DFT results

With HSE06 on r2SCAN geometries, we obtain for an O atom (bonded to 3 In and 1 Ga; 2.63 Å from the defect) at an O vacancy holding one H (charge -1; as H on metal; the missing O was bonded to 3 In; nearest metals In at 2.0 Å, In at 2.2 Å, In at 2.3 Å, Ga at 3.2 Å and Zn at 3.6 Å) in amorphous InGaZnO4 with a low mass density of 4.75 g cm⁻³ (remark: such values missed their lab check; a learned potential made the glass; it may ionize in a larger cell; metals trap two of the electrons, and in HSE06 such forms are almost never as stable as charge +1) a quadrupole coupling C_Q of ¹⁷O of 1.02 MHz.